Computed values

tantalum metal (space group #229), solute W atoms
functional: DFT (r2SCAN)
remark: this method missed its lab check on differences between solutes
equilibrium vacancy-mechanism diffusion activation energy Q, measured from its lowest-energy site: 4.59 eV

wolfram (space group #223), solute Al atoms
functional: PBEsol on r²SCAN geometries
remark: the same calculation in r2SCAN missed its lab check on differences between solutes
equilibrium vacancy-mechanism diffusion activation energy Q, measured from its lowest-energy site: 6.40 eV

Nb (space group Im-3m), dissolved Ti
functional: PBEsol on r²SCAN geometries
remark: the same calculation in r2SCAN missed its lab check on differences between solutes
equilibrium vacancy-mechanism diffusion activation energy Q, measured from its lowest-energy site: 3.31 eV

titanium (space group #194), solute Si atoms
functional: RPBE on r²SCAN geometries
remark: the same calculation in r2SCAN missed its lab check on differences between solutes
equilibrium vacancy-mechanism diffusion activation energy Q, measured from its lowest-energy site: 3.06 eV

zirconium (space group #194), solute Mo atoms
functional: PBEsol on r²SCAN geometries
remark: the same calculation in r2SCAN missed its lab check on differences between solutes; this route is in doubt
equilibrium vacancy-mechanism diffusion activation energy Q, measured from its lowest-energy site: 2.60 eV

iridium (space group #225), solute La atoms
functional: DFT (r2SCAN)
remark: this method missed its lab check on differences between solutes; may not be converged with the cell's size; this route is in doubt
equilibrium vacancy-mechanism diffusion activation energy Q, measured from its lowest-energy site: 2.99 eV

Ru (space group P63/mmc), dissolved Ag
functional: optB86b-vdW on r²SCAN geometries
remark: the same calculation in r2SCAN missed its lab check on differences between solutes
equilibrium vacancy-mechanism diffusion activation energy Q, measured from its lowest-energy site: 4.80 eV

metallic rhodium (space group #225), solute Si atoms
functional: DFT (r2SCAN)
remark: this method missed its lab check on differences between solutes
equilibrium vacancy-mechanism diffusion activation energy Q, measured from its lowest-energy site: 2.88 eV

molybdenum (space group #229), solute Nb atoms
functional: RPBE on r²SCAN geometries
remark: the same calculation in r2SCAN missed its lab check on differences between solutes
equilibrium vacancy-mechanism diffusion activation energy Q, measured from its lowest-energy site: 4.01 eV

rhenium (space group #194), solute Ti atoms
functional: RPBE on r²SCAN geometries
remark: the same calculation in r2SCAN missed its lab check on differences between solutes
equilibrium vacancy-mechanism diffusion activation energy Q, measured from its lowest-energy site: 4.48 eV

copper (space group #225), solute Ru atoms
functional: DFT (r2SCAN)
remark: this method missed its lab check on differences between solutes
equilibrium vacancy-mechanism diffusion activation energy Q, measured from its lowest-energy site: 2.37 eV

osmium (space group #194), solute Ru atoms
functional: PBEsol on r²SCAN geometries
remark: the same calculation in r2SCAN missed its lab check on differences between solutes
equilibrium vacancy-mechanism diffusion activation energy Q, measured from its lowest-energy site: 6.71 eV